Simulation summary

r²SCAN predicts that a-NiFeP (atomic ratio Ni:Fe:P = 67:10:23) (remark: a learned potential made the glass) has a density of 7.873 g/cm³, a mean coordination of 11.8, a mean bond length of 2.472 Å and a formation energy of -0.291 eV/atom.